Calculated properties

formula & symmetry & case & method & remark & result \\
\hline
ordered Zr$_{0.5}$Ti$_{0.5}$Te$_{2}$ & P2/m & uniaxial [001] strain of -1% & HSE06+D3(BJ) & - & calculated E$_{g}$ 0.0 eV \\
L12 VRh$_{3}$ & - & (111) in-plane biaxial strain of +1.6% & TM & - & DOS within ~0.2 eV of E$_{F}$ 0.599 states/eV per atom; Fermi velocity averaged over the Fermi surface 4.713 10⁵ m/s; elastic strain energy 12.31 meV/atom; mean biaxial stress (tension positive) 9.320 GPa \\
Ge$_{2}$Si$_{5}$C & P3m1 & under an applied pressure of 3 GPa & r²SCAN & - & a-axis lattice constant 3.653 Å; c 12.20 Å; mass per unit volume 3.505 g/cm³; average distance from each atom to its closest neighbor 2.180 Å; shortest C–neighbor distance in the first coordination shell 1.908 Å; longest C bond length in the first coordination shell 1.908 Å \\
Ba$_{3}$RuFe$_{2}$O$_{9}$ & P$\bar{3}$m1 & - & r²SCAN & - & DOS within ~0.4 eV of E$_{F}$ 0.187 states/eV per atom; near-E$_{F}$ spin polarization 19.67 %; largest local spin magnetic moment μ$_{spin}$ 3.634 Bohr magnetons \\
SrNiPdGaSi & Pma2 & - & GGA-PBEsol & - & calculated E$_{g}$ 0.0 eV \\
ordered Ta$_{0.2}$Nb$_{0.8}$Ru & P2/m & - & r²SCAN & - & a-axis lattice constant 6.944 Å; unit-cell parameter b 3.071 Å; c 7.460 Å; mass per unit volume 11.12 g/cm³; average distance from each atom to its closest neighbor 2.642 Å; cell angle beta (conventional cell) 96.50 degrees \\
Pd$_{3}$Se$_{4}$ & Fd$\bar{3}$m & - & HSE & - & lowest q = 0 optical phonon frequency ν$_{opt}$ (minus sign if imaginary) 85.68 cm⁻¹ \\
La2RhCuGe4 & Amm2 & - & SevenNet-0 (machine-learned potential) & - & atomic volume 21 A^3/atom \\
Np$_{3}$Tl & Pm$\bar{3}$m & - & WC & - & calculated E$_{g}$ 0.0 eV \\
Cs$_{2}$O & - & freestanding sheet & r²SCAN & without LO-TO splitting & ω$_{max}$(Γ) 324 cm⁻¹ \\
Nb$_{2}$CrRu & Fm$\bar{3}$m & - & TM & - & DOS within ~0.2 eV of E$_{F}$ 0.436 states/eV per atom \\
Pb2HFBr2 & No. 115 & - & PET-MAD-S 1.6 (machine-learned potential) & doubtful: it relaxed to a cell whose proportions differ from the given one's by over 8% & atomic volume 22 A^3/atom \\
MgGa$_{2}$O$_{4}$ & Cmce & - & LAK & - & electron effective mass m* 0.32 mₑ \\
Ta$_{4}$TiCrFe$_{2}$ & P4/mmm & - & MACE-MPA-0 (machine-learned potential) & - & second-order elastic constant C$_{44}$ 84.48 GPa; ν$_{H}$ 0.336; longitudinal sound speed in the polycrystalline material 5.149 km/s; transverse sound velocity v$_{t}$ of the polycrystalline aggregate 2.557 km/s; Debye temperature Θ$_{D}$ from the average sound velocity 344.2 K \\
TaNb$_{2}$MoS$_{8}$ & P$\bar{6}$m2 & uniaxial [1$\bar{1}$00] strain of +1.5% & r²SCAN+D3(BJ) & - & atomic volume 19 A^3/atom \\
Pt2Si3 & P63/mmc & +0.5% uniaxial strain along [11-20] & r²SCAN & - & calculated E$_{g}$ 0.0 eV \\
Ba$_{2}$PtO$_{2}$F$_{2}$ & I4/mmm & - & r²SCAN & - & ΔH$_{f}$ -2.8 eV/atom \\
Cu2CdGeS2Te2 & Ama2 & - & r²SCAN & - & a-axis lattice constant 8.030 Å; unit-cell parameter b 8.315 Å; c 11.52 Å; mass per unit volume 5.452 g/cm³; average distance from each atom to its closest neighbor 2.420 Å; shortest Ge–neighbor distance in the first coordination shell 2.332 Å \\
p-chloranil (C$_{6}$Cl$_{4}$O$_{2}$) & - & +1.5% (001) biaxial strain, out-of-plane dimension fixed & HSE06+D3 & - & calculated lowest direct bandgap 2.659 eV \\
Ga$_{2}$GeTe$_{4}$ & I$\bar{4}$m2 & - & GGA-PBEsol & - & atomic volume 27 A^3/atom \\
C$_{4}$H$_{12}$As$_{10}$S$_{8}$ & P$\bar{1}$ & under an applied pressure of 2 GPa & r²SCAN+D3(BJ) & - & atomic volume 16 A^3/atom \\
LuGaF$_{6}$ & R$\bar{3}$ & - & SevenNet-l3i5 (machine-learned potential) & - & second-order elastic constant C$_{44}$ 31.20 GPa; ν$_{H}$ 0.037; longitudinal sound speed in the polycrystalline material 3.388 km/s; transverse sound velocity v$_{t}$ of the polycrystalline aggregate 2.349 km/s; Debye temperature Θ$_{D}$ from the average sound velocity 302.8 K \\
Tl2TeCl4Br2 & I4/mmm & - & HSE & - & calculated lowest direct bandgap 3.256 eV \\
ordered Ca$_{2}$IrCoAl$_{0.5}$Ga$_{0.5}$ & C2 & - & HSE & doubtful: it includes the strain energy of another functional's geometry & ΔH$_{f}$ -0.4 eV/atom \\
ordered Ga$_{0.25}$Al$_{0.75}$P$_{0.5}$Sb$_{0.5}$ & Cm & (001) in-plane biaxial strain of +1% & GGA-PBEsol & doubtful: the gap is so narrow that the bands may be inverted & hole eff. mass (directional harmonic avg.) 0.183 mₑ \\
Lu$_{2}$PBi & P4/nmm & - & MACE-MPA-0 (machine-learned potential) & - & lowest q = 0 optical phonon frequency ν$_{opt}$ (minus sign if imaginary) 27.06 cm⁻¹ \\
LaTaO$_{4}$ & I4$_{1}$/amd & - & vdW-DF-cx & - & calculated lowest direct bandgap 4.500 eV \\
WNi$_{7}$ & Fm$\bar{3}$m & uniaxial [111] strain of +0.8% & DFT-LDA & doubtful & magnetic moment per atom 0.0 μB per atom \\
Zr$_{2}$CoAu$_{3}$ & P4mm & - & mBEEF & doubtful: it includes the strain energy of another functional's geometry & ΔH$_{f}$ -0.6 eV/atom \\
IrCr$_{2}$SbO$_{8}$ & Cmmm & - & HSE & doubtful & largest local spin magnetic moment μ$_{spin}$ 2.797 Bohr magnetons \\
CoCu$_{3}$C$_{6}$N$_{6}$ & P$\bar{3}$1m & in the unit cell of CoAg$_{3}$C$_{6}$N$_{6}$ & GGA-PBEsol & - & electron effective mass m* 2.25 mₑ \\
Sr$_{3}$Bi$_{2}$ & R$\bar{3}$c & - & GGA-PBEsol & - & electron effective mass m* 0.10 mₑ \\